DFT results

| Crystal | Space group | Theory | E<sub>f</sub> [eV per atom] |
|---|---|---|---|
| GeSi<sub>3</sub>O<sub>8</sub> | C2/m, no. 12 | DFT (PBE) | -2.3 |